DFT results

[HSE06 hybrid DFT] Ge replacing Si near the interface of an amorphous SiO2 layer on amorphous InGaZnO4, 0.9 Å into the amorphous SiO2 from interface 2, at a site bonded to 4 O (remark: one site in one model): total spin magnetic moment (q = 0) = 0.00 Bohr magnetons, d(Ge–O), shortest bond of the Ge atom, q = 0 = 1.737 angstrom, intrinsic atomic orbital (IAO) partial charge of Ge in charge state 0 = 1.68 e
[PBEsol on r2SCAN geometries] α-cristobalite SiO2(101) with 4.9 OCH3 per nm², one impact of a neutral 25 eV Ar atom, incident along the normal, aimed at a point 0.1 Å from the highest Si atom, on a line that passes 1.24 Å from H 1.9 Å above the top and 1.33 Å from C 0.8 Å above the top, slab at 0 K (remark: not checked against measurements; one trajectory, not a mean): E_final − E_initial (relaxed slab + outgoing species at rest vs. untouched slab + free projectile) = 0.29 eV
[LAK on r2SCAN geometries] amorphous In-Zn-O with In:Zn = 1:5, Zn atom (bonded to 4 O; 3.51 Å from the defect) at an O vacancy holding one H (charge -1; as H on metal; the missing O was bonded to 1 In and 3 Zn; nearest metals Zn at 1.9 Å, Zn at 2.0 Å, Zn at 2.1 Å, In at 2.6 Å and Zn at 3.1 Å) (remark: such values missed their lab check; a learned potential made the glass; metals trap two of the electrons, and in HSE06 such forms are almost never as stable as charge +1): QCC C_Q for Zn-67 = 19.4 MHz
[r2SCAN + T-matrix and Boltzmann transport] 3C-SiC (F-43m), Na incorporated on the C sublattice (NaC), charge +2, 1 unpaired electron, Na relaxed off the site, no free-carrier scattering, 1e20 defects/cm³ (remark: this method missed its lab check on dopants that give free carriers; the defect's scattering is probably a little low; leaves out scattering by the defect's spin or reorientation; rough, as an atom is too loosely held to be harmonic): thermal conductivity (lattice part, 200 K) = 200 W/m-K, thermal conductivity (lattice part, 400 K) = 132 W/m-K, thermal conductivity (lattice part, 600 K) = 100 W/m-K
[r2SCAN ΔSCF] a-InGaZnO (In:Ga:Zn = 10:1:1), In atom (with a share of the trapped electrons; neighbours O at 2.09, 2.19 and 2.26 Å; nearest metal Ga at 2.71 Å; 2.02 Å from the defect) at an O vacancy holding one H (charge -1; as H on metal; the missing O was bonded to 4 In; nearest metals In at 2.0 Å, In at 2.5 Å, In at 2.5 Å, Ga at 2.7 Å and In at 3.2 Å) (remark: not checked against measurements; a learned potential made the glass; it may ionize in a larger cell; metals trap two of the electrons, and in HSE06 such forms are almost never as stable as charge +1; includes a lasting rearrangement of the glass; without the cell's charged background, about 0.2 eV higher per unit of positive charge): In 3d BE shift vs. mean In BE of the defect-free film = -0.53 eV
[r2SCAN meta-GGA] a-InGaZnO (In:Ga:Zn = 5:1:3), metal with a share of the trapped electrons at an O vacancy (charge 0) (remark: such values missed their lab check, which had only other elements; a learned potential made the glass; some sites may ionize in a larger cell; some sites aren't minima in HSE06): mean absolute nuclear quadrupole coupling constant C_Q of indium-115 across the 9 sites with 5 bonded oxygen neighbours = 170 MHz
[ωB97M-V/SMD//B3LYP-D4] Ge(SiH3)(OH)F-SiH3 + HO2⁻ reaction in aqueous solution (Ge–Si bond oxidation, SiGe cluster model), 3 further explicit waters, etchant at 1 mol/L, multistep oxidation (remark: this method missed its lab check): reactant-complex free energy at 25 °C, referenced to the free reactants = 0.5 kJ mol⁻¹, Gibbs free energy of the first intermediate (bond intact) relative to the separated reactants at 25 °C = -20.1 kJ mol⁻¹, free energy of INT2 (bond broken, no replacement group bound) with respect to the isolated reactants at 25 °C = -34.4 kJ mol⁻¹, Gibbs energy of the third transition state relative to the separated reactants (Ge-O forms, O-O breaks and H transfer, 25 °C) = 7.2 kJ/mol, G(product complex) − G(separated reactants) at 25 °C = -491.9 kJ mol⁻¹
[HSE06 hybrid DFT] MgO (Fm-3m), Al incorporated on the Mg sublattice next to B incorporated on the Mg sublattice (AlMg–BMg), charge +1, spin 1/2, about Cs symmetry, nucleus: O with 5 Mg at 1.96 to 2.05 Å, 2.76 Å from the atom with the most spin: ¹⁷O principal hyperfine coupling constant (smallest in magnitude) = -36.9 MHz, oxygen-17 hyperfine interaction tensor eigenvalue with the middle absolute value = -36.9 MHz, principal component of A(¹⁷O) with the largest absolute value = -50.5 MHz, core-polarisation term of the isotropic ¹⁷O HFCC = 2.86 MHz
[LAK ΔSCF on r2SCAN geometries] (010)-oriented monoclinic ZrO2 between two (001)-oriented TiN electrodes with O added at an areal density of 5.5 nm⁻², added O atom (bonded to 3 Zr at 2.08 to 2.10 Å; 4.3 Å into the monoclinic ZrO2(010) from the electrode's outer plane) at interstitial O (4.3 Å into the monoclinic ZrO2(010) from the electrode's outer plane) in a stack (remark: atoms' shifts narrowly missed their lab check; one small model of the interface; includes a wider rearrangement of the stack; the shift's zero is unsure by a few tenths of an eV): ΔEB(O 1s) with respect to the mean EB 3 to 5.5 Å from the metal in monoclinic ZrO2(010) without the defect = -0.02 eV
[r2SCAN+rVV10] bare AlAs(110), reaction PH2C(CH3)3(g) → PHC(CH3)3* + H* (dissociative adsorption; PHC(CH3)3 goes to the Al atom and H to the As atom) at two bonded surface atoms (bare Al and bare As), 1.36 nm² cell: ZPVE correction to ΔE‡ referenced to the adsorbed reactants = -0.12 eV, zero-point vibrational energy (ZPVE) correction to the transition state energy with respect to the isolated reactants = -0.09 eV, change in zero-point energy upon adsorption, before any reaction = 0.03 eV, ZPE contribution to the product energy relative to the separated reactants = -0.03 eV
[DD-RSH-CAM] ordered GeSe0.25S0.75 (P-1), interstitial Mo atom (Mo_i), an ordered alloy (remark: a lower state may be missing; less sure for a partly filled d or f shell; this method missed its lab check): charge-state transition level (3+/2+) referenced to the VBM = 0.45 eV, charge-state transition level (3+/2+) under the CBM = 1.12 eV, charge-state transition level (2+/0) referenced to the VBM = 0.88 eV, charge-state transition level (2+/0) under the CBM = 0.69 eV, charge-state transition level (0/2-) referenced to the VBM = 1.23 eV, charge-state transition level (0/2-) under the CBM = 0.34 eV
[RPBE] lone Hf adatom at an A-type step edge on the Hf(0001) surface (remark: the same calculation in r2SCAN+rVV10 missed its lab check on barriers; the slab's magnetism may be an artefact): Ea for hopping on the upper terrace = 0.010 eV, migration barrier along the step bottom, by hopping = 0.695 eV, Ea for step descent by hopping (initial state at the upper step edge) = 1.631 eV, step-edge (Ehrlich–Schwoebel) barrier for interlayer hopping, descent saddle minus terrace saddle = 1.533 eV, descent saddle-point energy for the exchange mechanism, relative to the upper-edge adsorption site = 0.724 eV, ES barrier for descent by exchange, E_saddle(step) − E_saddle(terrace) = 0.626 eV
[DFT (PBEsol)] monolayer PbSnSeTe in the SnS structure (Sn, Se above, Pb, Te below), relaxed from a polar start (remark: not checked against measurements): valence band edge referenced to the upper vacuum level = -4.528 eV, conduction band edge with respect to the vacuum level above the slab = -3.614 eV
[harmonic transition-state theory on rev-vdW-DF2] reaction Hf(CH3)2Cp2* → Hf(cyclo[CCHCHCHCH])(CH3)2(Cp)* + H* on Si-terminated HfSi(210) (axes b < c < a) (remark: this method missed its lab check on barriers; an adsorbate's ring lies on the surface, and has nearly left its metal): log10 of the reverse rate constant in s⁻¹ at 300 °C, per site at unit coverages = 1.3
[LAK on r2SCAN geometries] a-InGaZnO (In:Ga:Zn = 2:3:1), O atom (bonded to 2 Ga and 1 Zn; 2.74 Å from the defect) at an O vacancy holding one H (charge +1; as H on metal; the missing O was bonded to 2 Ga and 1 Zn; nearest metals Ga at 1.7 Å, Zn at 2.2 Å, Ga at 2.2 Å, Zn at 2.8 Å and Ga at 3.2 Å) (remark: such values missed their lab check; a learned potential made the glass; includes a lasting rearrangement of the glass): NQCC C_Q for ¹⁷O = 4.49 MHz
[HSE06 ΔSCF] Al2O3-covered GaN(0001), Al atom (bonded to 4 O at 1.76 to 1.84 Å; 3.2 Å from the defect's centre; 4.8 Å into the amorphous Al2O3 from the interface at the Ga face (0001) of GaN) at interstitial H (charge +1; 2.6 Å into the amorphous Al2O3 from the interface at the Ga face (0001) of GaN) in a stack (remark: atoms' shifts narrowly missed their lab check; one small model of the interface; the glass has partly ordered; the frozen core made Al's shifts 12% off in test molecules): Al 2p binding energy shift relative to the average inside the defect-free amorphous Al2O3 = 0.71 eV